Formula, Symmetry, System, Theory, Remark, E − E(FM start) [meV per Co atom]
tetragonal CoZr4N5, "I4/m, no. 87", no spin, OFR2, doubtful: it includes the strain energy of another functional's geometry, 894.8
BaCoBi2, Cmcm, no spin, N12, doubtful: it includes the strain energy of another functional's geometry, -45.69
tetragonal Co2B, "I4/mcm, no. 140", no spin, AM05, doubtful: it includes the strain energy of another functional's geometry, 66.41
orthorhombic Co8InSiAl6, "Fmmm, no. 69", no spin, r²SCAN, doubtful: it includes the strain energy of another functional's geometry, 34.52
tetragonal CoPd4, "I4/m, no. 87", spins alternating (001) planes, r²SCAN, doubtful: it includes the strain energy of another functional's geometry, 338.5
hexagonal Sc3Co2Al4, "P-6, no. 174", spins alternating (0001) planes, LDA, doubtful: it includes the strain energy of another functional's geometry, 5.49
tetragonal ScCoC, "P42/mmc, no. 131", spins alternating (110) planes, r2SCAN-L, doubtful: it includes the strain energy of another functional's geometry, -10.41
tetragonal NbAl2Co, "I4/mmm, no. 139", no spin, WC, doubtful: it includes the strain energy of another functional's geometry, 10.73
monoclinic Co4Pd3, "C2/m, no. 12", no spin, PBEsol, doubtful, 322.7
rhombohedral Y2CoWO6, "R-3, no. 148", spins alternating (10-11) planes, r²SCAN, "doubtful: the cells may differ in a second way, such as a distortion that only some of them made, so their differences needn't come from the stated change", -65.94
rhombohedral Co3Pd2, "R-3m, no. 166", no spin, HSE06, doubtful: it includes the strain energy of another functional's geometry, 1558
orthorhombic TaCo5, "Cmmm, no. 65", no spin, r²SCAN, doubtful: it includes the strain energy of another functional's geometry, 214.2
orthorhombic K2CoTe2, "Ibam, no. 72", no spin, optB88-vdW, doubtful: it includes the strain energy of another functional's geometry, 146.1
monoclinic CoPtBr6, "C2/m, no. 12", spins alternating (001) planes, HSE06, doubtful: it includes the strain energy of another functional's geometry, -0.72
tetragonal Sc5Co4Sb, "P4/mmm, no. 123", spins alternating (110) planes, HSE06, doubtful: it includes the strain energy of another functional's geometry, 167.4
D019 WCo3, P63/mmc, spins alternating (0001) planes, TM, doubtful: it includes the strain energy of another functional's geometry, 15.40
tetragonal Co3GeTe4, "I-42m, no. 121", no spin, optPBE-vdW, doubtful: it includes the strain energy of another functional's geometry, -24.47
monoclinic Nb2CoAl4, "Cm, no. 8", spins alternating (001) planes, HSEsol, doubtful: it includes the strain energy of another functional's geometry, -0.53
tetragonal Pd4Co5, "I4/mmm, no. 139", no spin, PBEsol, doubtful, 416.2
cubic TaCo2, "Fd-3m, no. 227", spins alternating (001) planes, r²SCAN, doubtful: it includes the strain energy of another functional's geometry, 96.26
monoclinic Sr2CaCoS6, "P21/c, no. 14", spins alternating (001) planes, HSEsol, doubtful: it includes the strain energy of another functional's geometry, -321.7
tetragonal Co4Si, "I4/m, no. 87", no spin, HSE06, doubtful: it includes the strain energy of another functional's geometry, 875.2
hexagonal Co3Pd, "P63/mmc, no. 194", spins alternating (0001) planes, PBEsol+SOC, doubtful: it includes the strain energy of another functional's geometry, 297.9
tetragonal Co3Al2Si, "P4/mmm, no. 123", no spin, mBEEF, doubtful: it includes the strain energy of another functional's geometry, 98.23